PBEsol run on potassium palladium(II) chloride (K₂PdCl₄) in P4/mmm, neutral palladium monovacancy, 28-atom supercell at +0.75% (001) epitaxial strain finished: average outward displacement of the defect's nearest neighbors = 0.182 Å, maximum host-atom displacement = 0.191 Å
PBE+D3(BJ) run on niobium tungsten molybdenum sulfide (NbW₂MoS₈) in Pmm2, neutral sulfur monovacancy (site 4 of 4), supercell size: 24 atoms finished: average outward displacement of the defect's nearest neighbors = -0.032 Å, maximum host-atom displacement = 0.045 Å